formula, space group, functional, remark, result
MgHg2Te3, Cmc2_1, r2SCAN + spin-orbit coupling, "The undoped crystal's own electrons and holes change the coefficient by 10 μV/K or more up to 10¹⁸ per cm³ at 600 K and up to 10¹⁹ at 900 K, and the second set's often at heavier doping and lower temperature too. Those values, of which some even have their sign reversed, hang on the gap, and on giving electrons and holes the same relaxation time. r2SCAN usually makes a gap too narrow. HSE06 gives these bands a gap of 0.83 eV", undoped Seebeck coefficient (300 K) -706 μV/K; undoped Seebeck coefficient (600 K) -362 μV/K; undoped Seebeck coefficient (900 K) -239 μV/K
Te2Se, P6_3mc, HSE06 + spin-orbit coupling, -, "undoped Seebeck coefficient (a, 300 K) -228 μV/K; undoped Seebeck coefficient (a, 600 K) -133 μV/K; undoped Seebeck coefficient (a, 900 K) -102 μV/K; undoped Seebeck coefficient (c, 300 K) 209 μV/K; undoped Seebeck coefficient (c, 600 K) 153 μV/K; undoped Seebeck coefficient (c, 900 K) 123 μV/K"
CuAuAl2Te4, I-4, r2SCAN + spin-orbit coupling, -, undoped Seebeck coefficient (600 K) -621 μV/K; undoped Seebeck coefficient (900 K) -413 μV/K
HfTi2Ni2Pd2As4, Pm, HSE06 + spin-orbit coupling, -, "undoped Seebeck coefficient (third, 300 K) -20 μV/K; undoped Seebeck coefficient (third, 600 K) -23 μV/K; undoped Seebeck coefficient (third, 900 K) -34 μV/K"
SrAl2Ge2, P-3m1, r2SCAN + spin-orbit coupling, "The undoped crystal's own electrons and holes change the coefficient by 10 μV/K or more up to 10²⁰ per cm³ at 300 K, up to 10²⁰ at 600 K and up to 10²⁰ at 900 K, and the second set's often at heavier doping and lower temperature too. Those values, of which some even have their sign reversed, hang on the overlap, and on giving electrons and holes the same relaxation time. r2SCAN can close a real gap. HSE06 gives these bands no gap", undoped Seebeck coefficient (300 K) -55 μV/K; undoped Seebeck coefficient (600 K) -71 μV/K; undoped Seebeck coefficient (900 K) -78 μV/K
NaCuSe, P4/nmm, r2SCAN + spin-orbit coupling, "The undoped crystal's own electrons and holes change the coefficient by 10 μV/K or more up to 10¹⁸ per cm³ at 600 K and up to 10¹⁹ at 900 K, and the second set's often at heavier doping and lower temperature too. Those values, of which some even have their sign reversed, hang on the gap, and on giving electrons and holes the same relaxation time. r2SCAN usually makes a gap too narrow. HSE06 gives these bands a gap of 1.16 eV", undoped Seebeck coefficient (300 K) -644 μV/K; undoped Seebeck coefficient (600 K) -318 μV/K; undoped Seebeck coefficient (900 K) -213 μV/K
ScB2C2, Pbam, r2SCAN + spin-orbit coupling, "The undoped crystal's own electrons and holes change the coefficient by 10 μV/K or more up to 10²¹ per cm³ at 300 K, up to 10²¹ at 600 K and up to 10²¹ at 900 K, and the second set's often at heavier doping and lower temperature too. Those values, of which some even have their sign reversed, hang on the overlap, and on giving electrons and holes the same relaxation time. r2SCAN can close a real gap", "undoped Seebeck coefficient (c, 300 K) -4 μV/K; undoped Seebeck coefficient (c, 600 K) -7 μV/K; undoped Seebeck coefficient (c, 900 K) -10 μV/K"
Sr2PdTiO6, I4/m, r2SCAN + spin-orbit coupling, "The undoped crystal's own electrons and holes change the coefficient by 10 μV/K or more up to 10¹⁸ per cm³ at 600 K and up to 10¹⁹ at 900 K, and the second set's often at heavier doping and lower temperature too. Those values, of which some even have their sign reversed, hang on the gap, and on giving electrons and holes the same relaxation time. r2SCAN usually makes a gap too narrow. HSE06 gives these bands a gap of 2.27 eV", undoped Seebeck coefficient (600 K) -721 μV/K; undoped Seebeck coefficient (900 K) -496 μV/K